NiTcO3 in R32, transition: Néel by PBE force theorem, mean field => Néel point from molecular-field theory with force-theorem exchange constants 844 K
manganese aluminate spinel in Fd-3m, No. 227, transition: Néel by PBE force theorem, mean field => Néel point from molecular-field theory with force-theorem exchange constants 191 K